Formula	System	Method	Remark	Log10 of the reaction probability per collision from the gas (300 °C)
MoO2I2(a) → MoOI2(a) + O(a) on the Mo(110) surface with a preadsorbed aluminum density of 14.3 atoms/nm²	slab area 1.12 × 10⁻¹⁴ cm² per cell	harmonic transition-state theory on rev-vdW-DF2	this method missed its lab check on clean surfaces' barriers; may be too fast, as any rise to the separated fragments isn't counted	0.0